Relaxed structures from a DFT study of one impact of a neutral 35 eV Ar atom on a rearranged form of amorphous Al2O3 with F; incident along the normal, on a line that passes 1.32 Å from F 0.7 Å above the top and 1.45 Å from Al 0.5 Å below the top

They can include metastable forms, forms that only their symmetry keeps from distorting, and reference structures, such as a clean host or a free molecule. Many lattices were held, and may come from another functional. Learned potentials proposed many of the starting structures, and made any amorphous part.

A slab after an impact (72 Al, 16 F, 12 H and 106 O atoms), relaxed in r2SCAN with the first 60 atoms held:
206
Lattice="10.2898 10.699 0 -10.437 10.699 0 0 0 25.4" pbc="T T F"
H 0.559 4.656 2
H 0.485 15.355 2
H -0.83 11.412 2.198
H 9.533 11.412 2.198
H -4.731 10.403 2.731
H 5.632 10.403 2.731
O 0.467 5.129 2.829
O -0.616 10.666 2.761
O 9.748 10.666 2.761
O 0.393 15.828 2.829
H -1.147 6.821 3.071
H -1.221 17.52 3.071
O -5.282 10.394 3.52
O 5.081 10.394 3.52
H -4.587 14.024 3.611
H 5.776 14.024 3.611
O -1.696 6.339 3.703
H -9.363 10.731 3.696
H 1 10.731 3.696
O -1.77 17.038 3.703
O -0.469 2.857 3.856
O -3.055 9.059 3.923
O 7.309 9.059 3.923
O -0.542 13.556 3.856
O -3.043 11.811 4.008
O 7.321 11.811 4.008
O -5.227 13.43 4.013
O 5.137 13.43 4.013
O 2.407 3.369 4.13
Al -0.915 4.684 4.081
Al 1.776 5.05 4.104
O 2.843 6.349 4.106
Al -1.723 10.293 4.097
Al 8.641 10.293 4.097
O 2.334 14.068 4.13
Al -0.988 15.383 4.081
Al 1.702 15.749 4.104
O 2.77 17.048 4.106
O -8.729 11.228 4.281
O 1.634 11.228 4.281
Al 1.059 2.227 4.485
Al 0.985 12.926 4.485
O -2.481 4.029 4.639
Al -4.743 11.76 4.626
Al 5.621 11.76 4.626
O -2.555 14.728 4.639
O -0.754 8.793 4.656
O -0.828 19.492 4.656
Al -1.891 2.212 4.85
Al -4.665 9.097 4.78
Al 5.698 9.097 4.78
Al -1.964 12.911 4.85
Al -2.292 7.673 4.858
Al -2.366 18.371 4.858
O -6.587 9.044 5.201
O 3.776 9.044 5.201
O 0.419 4.942 5.326
Al -6.573 13.875 5.336
Al 3.79 13.875 5.336
O 0.345 15.641 5.326
Al 3.145 7.394 5.437
O -1.02 11.416 5.416
O 9.343 11.42 5.426
Al 3.059 18.102 5.414
Al -7.435 10.634 5.487
Al 2.947 10.639 5.487
O -6.416 12.06 5.485
O 3.958 12.068 5.484
O -3.987 7.597 5.626
O 6.393 7.607 5.638
O -4.425 10.439 6.042
O 5.934 10.422 5.999
Al -3.49 4.116 6.122
Al -0.033 8.285 6.129
Al -3.564 14.815 6.129
O 5.06 14.898 6.14
Al -0.131 18.987 6.143
O 0.866 2.318 6.237
O 0.782 13.013 6.238
O -5.306 14.862 6.182
O 1.521 18.364 6.328
O -1.284 7.094 6.423
O 1.605 7.652 6.39
O -1.378 17.79 6.415
O 2.726 4.148 6.507
O -2.808 13.219 6.518
O 7.616 13.266 6.548
O 2.664 14.81 6.51
Al 0.982 4.013 6.734
O -6.257 6.695 6.684
O 4.169 6.689 6.663
Al 0.913 14.701 6.743
Al 0.247 0.624 6.775
Al 0.199 11.329 6.774
O -8.412 10.65 6.972
O 2.013 10.675 6.986
O -3.129 5.519 7.113
O -3.18 16.208 7.119
O -0.318 9.599 7.202
O -0.496 20.308 7.233
Al -4.517 6.894 7.272
Al 5.9 6.882 7.289
Al 3.963 5.028 7.48
Al 3.901 15.682 7.495
Al -1.502 5.887 7.661
Al -1.539 16.585 7.688
Al -4.48 10.241 7.808
Al 5.99 10.177 7.754
O -0.22 4.613 7.91
O -0.308 15.276 7.89
Al -2.179 12.509 7.991
Al 8.139 12.5 8.047
Al 1.864 17.943 8.027
Al 1.892 7.368 8.114
O -0.603 11.868 8.233
O -0.452 1.36 8.252
O 6.353 8.416 8.312
O -4.117 8.467 8.257
F -6.21 13.81 8.311
F 4.276 13.894 8.317
O 2.435 5.743 8.494
O 7.197 11.168 8.473
O 2.379 16.336 8.497
O 5.171 5.725 8.644
O -5.191 5.762 8.645
Al -7.86 10.391 8.705
Al 2.628 10.459 8.698
O -5.989 10.607 8.727
O 4.52 10.578 8.718
O -3.272 11.305 8.677
O 0.193 18.126 8.695
O 0.251 7.674 8.886
O -7.654 8.536 8.917
O 2.809 8.583 8.949
Al -0.364 9.441 8.924
Al -0.44 19.81 8.889
F -2.156 13.894 9.036
F -2.076 3.217 9.088
O -1.643 5.953 9.474
O -8.165 12.097 9.456
O 2.455 12.122 9.451
O -1.758 16.521 9.503
O -9.547 10.166 9.576
Al -0.581 4.368 9.732
O 0.994 10.23 9.662
Al -0.652 14.968 9.742
Al 0.455 1.184 9.807
Al -6.892 13.243 9.786
Al 3.676 13.279 9.826
Al -3.478 8.446 9.944
O -1.839 9.229 9.892
F 0.509 13.664 9.867
Al 7.033 8.412 10.02
F 0.49 3.004 10.079
O -1.617 19.208 10.054
Al 2.417 5.407 10.24
Al 0.763 11.884 10.323
Al 2.271 16.059 10.259
Al -5.356 5.692 10.4
Al 5.108 5.76 10.394
Al -2.634 11.007 10.442
Al -0.469 17.657 10.422
O 3.444 4.094 10.541
O 0.705 5.466 10.522
Al -0.149 6.986 10.479
Al 4.957 10.693 10.489
O 3.507 14.875 10.532
O 0.561 16.153 10.515
Al -5.676 10.66 10.55
O -3.893 6.918 10.706
O 6.518 6.876 10.736
Al -7.602 8.278 10.699
Al 2.956 8.333 10.72
O -4.088 9.913 10.75
O 6.592 9.991 10.82
O -5.74 12.415 10.823
O 4.936 12.473 10.788
O 3.557 6.657 10.879
O -1.016 11.733 10.857
O 3.393 17.358 10.878
O -0.894 1.139 11.031
Al -2.69 5.574 10.97
O -4.161 4.511 11.129
O -4.289 15.155 11.112
Al -2.74 16.125 11.051
O -6.924 9.726 11.239
F 0.986 18.626 11.181
O -1.526 4.222 11.3
F 1.237 7.947 11.293
O 3.804 9.684 11.261
O -1.602 14.699 11.292
O -3.235 12.414 11.502
Al 7.904 10.948 11.63
F -1.394 6.897 11.714
Al -4.614 13.479 11.728
F 1.341 12.197 11.88
Al -1.619 13.042 11.939
Al 5.837 13.584 11.881
F -1.528 17.259 11.858
Al -1.345 2.625 12.021
O 7.304 12.607 12.111
F 8.361 10.013 12.912
F -0.358 2.732 13.332
F -5.042 13.653 13.312
F 5.077 13.891 13.313
F -1.274 12.989 13.544
